First-principles data

Within HSE06, a Hᵢ center in sinoite (disilicon dinitride oxide) is found to have a nearest-neighbor H-N distance (charge state +1) of 1.04 Å and a nearest-neighbor H-Si distance (charge state -1) of 1.52 Å. Within HSE06, the O_B–H_ad complex in free-standing monolayer h-BN (remark: the same atoms are lower as another defect; such sites, shapes and spins missed their lab check) is found to have a H–N bond length to the nearest neighbor (q = -2) of 1.05 Å and a net atomic charge of H from Bader analysis, charge state -2 of 0.53 e.